Calculations on an O atom (neighbours Ga at 1.91 Å (which has 4 O), Ga at 1.96 Å (5 O), Ga at 1.97 Å (3 O), In at 2.47 Å (6 O); 3.25 Å from the defect) at an O vacancy (charge 0; the missing O was bonded to 1 Ga and 3 Zn; nearest metals Ga at 1.5 Å, Zn at 1.5 Å, Zn at 2.6 Å, Zn at 2.7 Å and Ga at 3.6 Å) in non-crystalline InGaZnO$_4$ (1 eV broadening, energy scale calibrated to ZnO's measured peak) with r²SCAN with a full core hole (remark: such values missed their lab check; a learned potential made the glass) yield an oxygen K-edge XAS onset (0.25 Mb cross-section threshold) of 532.57 eV, a centroid energy of the O K-edge absorption spectrum between 528 and 548 eV of 538.84 eV, an O K-edge NEXAFS peak position (1st of 3) of 535.0 eV, an energy of the 2nd of 3 peaks in the O K-edge XANES of 537.5 eV and an O K-edge absorption peak energy (3rd of 3 peaks) of 539.2 eV.